Simulation summary

Calculations on rhombohedral BiF4Rb (#166) with DFT-HSE06 yield a calculated band gap of 6.12 eV. Calculations on tetragonal CdSnY (#129) with DFT-r2SCAN yield a net magnetic moment μ of 0.00 μB per atom. In experiments on BiPd (α, P21), the superconducting temperature is 3.7 K (single crystal, tunnel diode oscillator). With isotropic Eliashberg theory in PBEsol, we obtain for hexagonal BiPd (#194) an isotropic Migdal–Eliashberg critical temperature of 0.4 K. With an independent-particle absorption spectrum (r2SCAN, shifted to HSE06's gap), we obtain for zircon-type scandium vanadate a polarization anisotropy of the absorption onset of 0.03 eV, an α(589 nm) of 0.00 per μm, a birefringence at a wavelength of 589 nm of 0.181 and a calculated absorption onset offset E_onset − Eg of 0.50 eV. Calculations on monoclinic SeTe2 (#5) with derived from G0W0 from r2SCAN yield a calculated Eg^G₀W₀ of 0.83 eV. Calculations on FeSi-type AlPd with r2SCAN+rVV10 yield a calculated band gap of 0.00 eV. Calculations on Al2Hf5N3 (R-3m) with DFT-r2SCAN yield a volume of 14.8 A^3/atom. Calculations on NaIrO3 (Cmcm) (wavelength: 633, thickness: 10) with DFT-PBEsol yield a minimum principal-axis plasma energy ħω_p,min of 0.41 eV, a width of the transparency window above the lowest plasmon of 0.29 eV, a reflectance at 633 nm of 17 %, a localised surface plasmon Q factor (−ε1/ε2) for 633 nm light of 0.00, a lightness index L* of 58 and a CIELAB a* of -14. Calculations on Na2O2 (Immm) with HSE06, on the structure from r2SCAN+rVV10 yield an ε∞ (HSE06) of 2.19. Calculations on CaCo2Ge2 (I4/mmm) with DFT-PBE yield a mass density of 6.16 g/cm3, a decomposition energy (negative if stable) of -52 meV atom⁻¹, a cohesion energy of 4.35 eV/atom and a N(EF) of 0.42 per eV per atom. Calculations on rhombohedral La4Lu (#166) with DFT-r2SCAN yield a net magnetic moment μ of 0.02 μB per atom. With DFT-HSE06, we obtain for cubic cesium sodium lanthanum bromide a calculated band gap of 5.51 eV. With DFT-r2SCAN, we obtain for cubic CdInLiMg (#216) a decomposition energy (negative if stable) of 32 meV atom⁻¹ and a N(EF) of 0.29 per eV per atom. With DFT-r2SCAN, we obtain for orthorhombic CoMnO4 (#65) (remark: the magnetic order is undecided) a maximum on-site magnetic moment of 2.33 Bohr magnetons, a magnetization of 0.00 T and a min(E_non-FM) − EFM of -3 meV per magnetic atom. Calculations on cubic IrLiMgSn (#216) with DFT-r2SCAN yield a width of the transparency window above the lowest plasmon of 0.00 eV, a width of the hyperbolic energy window of 0.00 eV, a C* value in CIELAB colour space of 2, a lightness index L* of 72, a CIELAB a* of -1 and a b* of 1. Calculations on triclinic KNa2O4P (#2) with DFT-HSE06 yield a calculated band gap of 6.23 eV. With DFT-HSE06, we obtain for trigonal AlHSnSr (#156) a calculated band gap of 1.03 eV. Calculations on monoclinic C4Th (#12) (compare: mixture) with RPBE yield a RPBE equilibrium volume of 12.41 A^3/atom and a formation energy computed using the RPBE functional of -0.029 eV/atom. Calculations on NbO2(CNO) (P1) with r2SCAN+rVV10 yield a net magnetic moment μ of 0.00 μB per atom. Calculations on Cs2PdSb2 (Cmcm) (temperature: 300) with Boltzmann equation in r2SCAN+rVV10 yield a mean phonon thermal conductivity κph at 300 K calculated using r2SCAN with van der Waals corrections of 0.39 W/mK. Calculations on orthorhombic BeLi6O4 (#63) with DFT-r2SCAN yield a volume of 7.9 A^3/atom. Calculations on orthorhombic platinum(II) iodide (#62) with r2SCAN+rVV10, averaged at 300 K yield an average effective mass of holes of 1.19 m0. With DFT-r2SCAN, we obtain for hexagonal B2In2Mg3 (#187) a net magnetic moment μ of 0.00 μB per atom. Calculations on rhombohedral Bi2InPSe3 (#160) with rev-vdW-DF2 yield a formation energy from the elements of -0.26 eV/atom. Calculations on tetragonal AsPd3Sr (#99) with DFT-r2SCAN yield a net magnetic moment μ of 0.00 μB per atom. Calculations on La3SnC (Pm-3m) with r2SCAN+rVV10 yield a net magnetic moment μ of 0.00 μB per atom. With r2SCAN+rVV10, we obtain for orthorhombic tantalum digermanide (#62) a formation energy from the elements of -0.18 eV/atom. Calculations on NaDyTi2O6 (Pmc21) with r2SCAN, of the electrons alone, at long wavelengths yield a refractive index of 2.299 and a birefringence Δn of 0.056. With DFT-r2SCAN, we obtain for trigonal MgN2Zn2 (#164) a net magnetic moment μ of 0.00 μB per atom. With rev-vdW-DF2, we obtain for HgCdI4 (P-4m2) a mass density of 5.56 g/cm3 and a decomposition energy (negative if stable) of 7 meV atom⁻¹. With r2SCAN+D4, we obtain for trigonal GaISe (#156) a net magnetic moment μ of 0.00 μB per atom. Calculations on orthorhombic BiI4O12Tl (#18) with DFT-HSE06 yield a calculated band gap of 3.06 eV.